DFT results

According to r2SCAN+rVV10, SiMe3(OMe) adsorbed on Si(100)-(2×1), with one Cl on each dimer atom (non-dissociative adsorption, θ = 0.85 nm⁻²) has a shortest nonbonded distance from O of the adsorbed species to Cl of the substrate surface of 3.13 angstrom.
At the r2SCAN ΔSCF on r2SCAN+rVV10 geometries level, a surface O atom (bonded to H and Si, and to Hf of the adsorbate; donating an H bond to O; 1.2 Å below the adsorbate-free surface's top heavy atom; one of 2 alike) beside intact adsorbed HfBr4 on amorphous SiO2 surface with OH at an areal density of 4.1 nm⁻² (adsorbed at a surface density of 0.69 × 10¹⁴ per cm²) (remark: its lab check passed, but had no case like this; one small patch, and a learned potential made the glass; the surface is metastable, as it has a lower form) shows an O 1s BE (vs. E_vac of the adsorbate-free surface, one-point calibration to experiment) of 539.11 eV, an O 1s BE shift from the substrate signal of 0.90 eV, an O 1s XPS shift due to initial-state effects, measured from the substrate's own peak of 0.98 eV and a core-hole screening contribution to the O 1s BE shift relative to the substrate signal of -0.08 eV.
According to harmonic transition-state theory on rev-vdW-DF2, the elementary step CH3C(CH2)(O)C(CH2)CH2* + O* → CH3C(CH2)(O)C(CH)CH2* + OH* on Ru(10-11) (remark: this method missed its lab check on barriers) has a log₁₀(k1/s⁻¹), forward step, per site with θ = 1 for each adsorbed reactant, T = 200 °C of -2.0, a log₁₀(k1/s⁻¹), forward step, per site with θ = 1 for each adsorbed reactant, T = 300 °C of 0.6, a log₁₀(k1/s⁻¹), forward step, per site with θ = 1 for each adsorbed reactant, T = 400 °C of 2.5 and a base-10 logarithm of the per-site reverse rate constant in s⁻¹ at 300 °C and unit coverages of 2.9.
According to DFT-HSE06, a W interstitial (W_{i}) in ZnSe (μi = μi(pure element) for every species) (remark: a lower state may be missing; a hybrid suits this metal reservoir poorly; not checked against measurements) has a defect formation energy with EF halfway between the VBM and CBM of 5.19 eV, a stable charge state q at midgap EF of 2 e, an energy of formation for net charge +3 with the electron chemical potential at the VBM of 1.96 eV, an energy of formation for net charge +2 with the electron chemical potential at the VBM of 2.77 eV, an energy of formation for net charge +1 with the electron chemical potential at the VBM of 4.32 eV and an energy of formation for net charge 0 with the electron chemical potential at the VBM of 6.60 eV.